Simulation summary

ZrBa2S2Te2 (space group I4/mmm) was studied in mBEEF, where its electron effective mass equals 0.33 mₑ.